antipolar orthorhombic (Pbca) Hf0.5Zr0.5O2 with uncompensated vacancies on 1.56% of the O sites, clamped to the polar phase's (111) plane at +2% biaxial strain, in its own lowest orientation, one quasi-random Hf16Zr16O63 cell by r2SCAN (remark: not checked against measurements) -> shortest lattice parameter of the pseudocubic cell 5.080 angstrom, intermediate-length cell edge in the pseudocubic setting 5.111 angstrom, longest pseudocubic axis 5.297 angstrom
Pr-substituted m-phase ZrO2 (P21/c) with a Pr cation fraction of 18.8% and a compensating O-vacancy fraction of 4.69%, stress-free, Zr26Pr6O61 SQS supercell, one configuration by LDA (remark: not checked against measurements) -> shortest lattice parameter of the pseudocubic cell 5.178 angstrom, intermediate-length cell edge in the pseudocubic setting 5.230 angstrom, longest pseudocubic axis 5.290 angstrom
tetragonal (P42/nmc) ZrO2:Al with Al at a cation-site fraction of 12.5% and compensating V_O at an O-site fraction of 3.12%, epitaxially strained to the (001) plane of the polar phase at -2% biaxial strain, in its own lowest-energy orientation, single Zr28Al4O62 SQS by PBEsol (remark: not checked against measurements; the tetragonal cell is distorted, and is tetragonal only on average) -> shortest lattice parameter of the pseudocubic cell 4.909 angstrom, intermediate-length cell edge in the pseudocubic setting 5.106 angstrom, longest pseudocubic axis 5.155 angstrom
Pca2₁ HfO2:N (3.12% anion-site substitution, 1.56% of O sites vacant for charge compensation), sharing the in-plane lattice of the polar phase's (111) film at -2% biaxial strain, in the orientation where its own energy is lowest, Hf32O61N2 computational cell by r2SCAN (remark: not checked against measurements) -> shortest lattice parameter of the pseudocubic cell 5.008 angstrom, intermediate-length cell edge in the pseudocubic setting 5.037 angstrom, longest pseudocubic axis 5.206 angstrom
non-polar Pbcn phase of HfO2 with 6.25% of the cations replaced by Sc and 1.56% of the O sites vacant for charge compensation, epitaxially strained to the (001) plane of the polar phase at 0% biaxial strain, in its own lowest-energy orientation, single Hf30Sc2O63 SQS by r2SCAN (remark: not checked against measurements) -> shortest lattice parameter of the pseudocubic cell 5.030 angstrom, intermediate-length cell edge in the pseudocubic setting 5.240 angstrom, longest pseudocubic axis 5.618 angstrom
polar orthorhombic (Pca21) Hf0.5Zr0.5O2 with Ti on 12.5% of the cation sites, clamped to the polar phase's (001) plane at +2% biaxial strain, in its own lowest orientation, one quasi-random Hf14Zr14Ti4O64 cell by LDA (remark: not checked against measurements) -> shortest lattice parameter of the pseudocubic cell 4.902 angstrom, intermediate-length cell edge in the pseudocubic setting 5.052 angstrom, longest pseudocubic axis 5.275 angstrom
orthorhombic antipolar Hf0.5Zr0.5O2 (space group No. 61, Pbca) containing scandium on 12.5% and tungsten on 6.25% of its cation sites, stress-free, Hf13Zr13Sc4W2O64 SQS supercell, one configuration by PBEsol (remark: not checked against measurements) -> shortest lattice parameter of the pseudocubic cell 4.990 angstrom, intermediate-length cell edge in the pseudocubic setting 5.045 angstrom, longest pseudocubic axis 5.215 angstrom
Y/V co-substituted HfO2 (monoclinic, P21/c) with cation fractions of 6.25% and 6.25%, respectively, stress-free, Hf28Y2V2O64 SQS supercell, one configuration by LDA (remark: not checked against measurements) -> shortest lattice parameter of the pseudocubic cell 5.040 angstrom, intermediate-length cell edge in the pseudocubic setting 5.135 angstrom, longest pseudocubic axis 5.227 angstrom